With B3LYP-D4/C-PCM with 12 explicit outer waters, we obtain for [Fe(CN)₂(H₂O)₄]+ (solvent: water) (octahedral, sextet, ligand bound by 2 C; ligand, in any protonation state: cyanide) an average Fe–C(ligand) bond length of 2.148 Å, a mean Fe–O(water) bond distance of 2.061 Å, a number of H-bonds donated by the solute to the outer waters of 8 and a number of hydrogen bonds donated to the solute by outer-shell water molecules of 4.